rev-vdW-DF2 predicts that an ordered monolayer of the alcohol C8H18O (R-OH → RO* + ½ H2, R = octyl) on bare Ru(0001) (5.29 molecules per nm², 1 per cell) has a number of gauche bonds in the tails of 0 per cell, a mean number of bonds to the surface of 3 per molecule and a mean bond length from the molecule's O to the surface's Ru of 2.19 Å.
B2GP-PLYP-D3(BJ)//ωB97X-D3(BJ) gives the gas-phase dissociative electron attachment e⁻ + Mo(OH)2 → Mo(OH) + OH⁻ (remark: not checked against measurements) a thermochemical threshold energy at 0 K of 2.60 eV.
a collision-limit estimate on PBE0-D3(BJ) gives the gas-phase reaction FeCpEt(CO)2 → FeEt(CO)2 + Cp (remark: not checked against measurements) a log10 of an upper bound on the high-pressure rate constant in s⁻¹ (200 °C) of -12.0, a log10 of an upper bound on the high-pressure rate constant in s⁻¹ (300 °C) of -6.3 and a log10 of an upper bound on the high-pressure rate constant in s⁻¹ (400 °C) of -2.3.
harmonic transition-state theory on r2SCAN+rVV10//rev-vdW-DF2 gives the conversion of adsorbed CH2CHCHCH2 and adsorbed oxygen into adsorbed CH2CHCCH2 and adsorbed OH on Rh(111) (remark: the same calculation in rev-vdW-DF2 missed its lab check on barriers; the slab's lower magnetic state isn't used) a log10 of the forward rate constant in s⁻¹ (200 °C, per site at unit coverages) of -1.0, a log10 of the forward rate constant in s⁻¹ (300 °C, per site at unit coverages) of 1.5, a log10 of the forward rate constant in s⁻¹ (400 °C, per site at unit coverages) of 3.2 and a log10 of the backward rate constant in s⁻¹ (300 °C, per site at unit coverages) of 2.7.
r2SCAN predicts that Ta in #229 (under a constant hydrostatic tension of 2 GPa, in shear on (112) along [-1-11], other stresses relaxed, stress and strain counted from the hydrostatic state) (remark: not checked against measurements; approximate; only a few wavevectors were tested) has a true stress at the first instability (by a soft phonon) of 5.79 GPa and an engineering shear strain at the first instability of 15.9 %.
r2SCAN+rVV10 gives silanol-terminated α-cristobalite SiO2(101) (4.9 single silanols/nm²) with 3.7 OH/nm² replaced by Cl (1.63 nm² cell) a mean Bader charge before the modification (surface Si bonded to 1 Cl of the added atoms) of 3.35 e, a mean Bader charge after the modification (surface Si bonded to 1 Cl of the added atoms) of 3.30 e, a mean length of the intact back bonds to O before the modification (surface Si bonded to 1 Cl of the added atoms) of 1.618 Å and a mean length of the intact back bonds to O after the modification (surface Si bonded to 1 Cl of the added atoms) of 1.611 Å.
PBEsol on HSE06 geometries predicts that Li on Ga's site in wurtzite GaN in P63mc (charge -1, spin 1/2, about C3v symmetry, nucleus: Ga with 4 N at 1.88 to 1.97 Å, 3.87 Å from the atom with the most spin, mean of 6 alike) has a quadrupole coupling eQVzz/h of ⁶⁹Ga of -20.0 MHz and a net spin on the atom (in its Voronoi cell) of 0.000 electrons.
r2SCAN+rVV10 predicts that a shorted capacitor of tetragonal (P4mm) KNbO3 (001) between SrO-ended SrRuO3(001) electrodes (17 cation planes thick, ending in NbO2, cubic perovskite SrRuO3 strained to fit the film, abrupt single-domain model, planes counted from the interface that the polarization points away from) (remark: not checked against measurements) has an out-of-plane polar cation-anion offset in cation plane 7 of 0.12 Å, an out-of-plane polar cation-anion offset in cation plane 8 of 0.07 Å, an out-of-plane polar cation-anion offset in cation plane 9 of 0.11 Å, an out-of-plane polar cation-anion offset in cation plane 10 of 0.07 Å, an out-of-plane polar cation-anion offset in cation plane 11 of 0.11 Å and an out-of-plane polar cation-anion offset in cation plane 12 of 0.06 Å.
r2SCAN ΔSCF on r2SCAN+rVV10 geometries predicts that a C atom (bonded to O, and to Ir of the surface) of intact adsorbed CO on Ir(111) slab with a p(2×2) array of O adatoms in threefold fcc positions (¼ monolayer) (coverage 0.98 per nm²) (remark: not checked against measurements) has a core-level C 1s binding-energy shift (relative to C bonded to O in gaseous CO, after adding the adsorbate-free surface's work function) of -4.55 eV, an initial-state part of the C 1s shift (relative to C bonded to O in gaseous CO, after adding the adsorbate-free surface's work function) of 1.19 eV and a final-state (screening) part of the C 1s shift (relative to C bonded to O in gaseous CO, after adding the adsorbate-free surface's work function) of -5.74 eV.
rev-vdW-DF2 predicts that a 4-layer stack of GaS in AbbA BccB AbbA BccB stacking (sites lettered from the bottom, anions in capitals) (remark: not checked against measurements) has a spacing between the facing atomic planes of layers 1 and 2 (from the bottom) of 3.134 Å, a spacing between the facing atomic planes of layers 2 and 3 (from the bottom) of 3.130 Å and a spacing between the facing atomic planes of layers 3 and 4 (from the bottom) of 3.135 Å.
PBE0-D3(BJ) on r2SCAN+rVV10 geometries gives the reaction Si-C + H2O → Si-OH + H-C of one molecule with one Si-C bond in organosilicate glass (SiCOH) with CH2 as a quarter of its bridges (modelled as Si32C16O48H32) (mean over 3 typical bonds) (remark: barely checked against measurements; the glass is a bond-switching model; probably about 0.2 eV too low, to judge by coupled cluster on molecules) a transition-state energy (relative to the free gas and the empty glass) of 2.01 eV and an activation barrier (from the molecule's lowest state beside the bond) of 2.43 eV.
r2SCAN predicts that an In atom (bonded to 5 O; to 6 O without the defect; 2.37 Å from the defect) at an O vacancy (charge +2; the missing O was bonded to 2 In, 1 Ga and 1 Zn; nearest metals Zn at 1.9 Å, Ga at 2.0 Å, In at 2.4 Å, In at 2.6 Å and Ga at 3.3 Å) in amorphous In-Ga-Zn oxide (In:Ga:Zn = 2:1:2) (remark: such values missed their lab check, which had only other elements; a learned potential made the glass) has a quadrupole coupling C_Q of ¹¹⁵In of 309 MHz and a field-gradient asymmetry η of 0.11.